K2Ag2GeSe4(010) surface (space group Fddd, orthorhombic), slab thickness = 10.2 Å by PBEsol -> calculated smallest valence-to-conduction band gap at the same k-point 1.361 eV
2H-SnS2 (space group P-3m1), Cr substituting for Sn, 1 in 9 by rVV10 (remark: doubtful: the moment doesn't fit the electron count, so bands are partly filled on this k-mesh) -> net magnetic moment of the simulation cell (spin only) 2.28 μB, maximum site-projected spin moment 2.574 μB
RbKPtTe2(100) surface (space group Imm2, orthorhombic), slab thickness = 10.0 Å by PBEsol -> surface formation energy 0.7 J/m2
LaRhGe(001) surface (space group C2/m, monoclinic), slab thickness = 10.4 Å by PET-MAD-S 1.6 (machine-learned potential) -> surface formation energy 0.8 J/m2
InGa3TeSe3 (space group Cm, monoclinic) by r2SCAN+D3(BJ) -> hole effective mass (harmonic mean over directions) 0.293 m0
Mg4Au2Sn (space group R-3m), (10-11) surface, 11.9 Å film by PBEsol -> WF 3.7 eV
Hf2Pt2AlBi (space group I-42d, tetragonal) by PET-MAD-S 1.6 (machine-learned potential) -> Hill shear modulus 48.15 GPa, VRH Young's modulus 128.6 GPa, elastic modulus C11 187.9 GPa, elastic modulus C12 102.7 GPa, elastic modulus C13 98.64 GPa, elastic modulus C33 194.8 GPa
Y5Cu4Ga(110) surface (space group P4/mmm, tetragonal), slab thickness = 9.7 Å by r2SCAN -> density of states within about 0.2 eV of the Fermi energy 0.753 states/eV per atom
In4P2AsSb (space group Pmm2), Ge substituting for P (site 3 of 3), 1 in 8 by PBEsol (remark: doubtful) -> net magnetic moment of the simulation cell (spin only) 0.358 μB, maximum site-projected spin moment 0.056 μB
Zr3SnN(100) surface (space group Cmcm, orthorhombic), slab thickness = 6.9 Å by r2SCAN -> WF 3.3 eV
MgCd3Zn2Te5Se (space group Cm, monoclinic) by HSE06 -> E_f -0.7 eV atom⁻¹
SrCuGe(11-20) surface (space group P-6m2, hexagonal), slab thickness = 10.4 Å by r2SCAN+D3(BJ)+SOC -> WF 3.4 eV
AuGeP2 (space group I-42d, tetragonal), neutral Ge antisite on the P site, supercell size: 32 atoms, reference: pure elements by PBEsol -> E_f 0.2 eV
La2MnIr4As3 (space group C222, orthorhombic), Pb substitutional on As (4-fold site), site fraction 1/9 by r2SCAN (remark: not the ground state) -> density of states within about 0.4 eV of the Fermi energy 0.502 states/eV per atom, spin polarization around the Fermi energy -9.78 %, net magnetic moment of the simulation cell (spin only) 12.62 μB, maximum site-projected spin moment 4.004 μB
RuNi2Cu2(10-11) surface (space group R-3m, rhombohedral), slab thickness = 8.8 Å by vdW-DF3-opt1 -> WF 5.0 eV
MnFe7(100) surface (space group I4/mmm, tetragonal), slab thickness = 9.9 Å by r2SCAN -> density of states within about 0.2 eV of the Fermi energy 0.796 states/eV per atom, spin polarization around the Fermi energy -58.74 %, maximum site-projected spin moment 4.108 μB